Calculated properties

At the HSE06 level, a Ga atom (bonded to 4 As at 2.48 Å; 2.2 Å into the In0.5Ga0.5As from the interface) in a stack of pseudomorphic In0.5Ga0.5As/InP(001) (remark: one small model of the interface; the alloy is an ordered stand-in) shows a net charge on Ga from ground-state IAO population analysis of 0.11 e.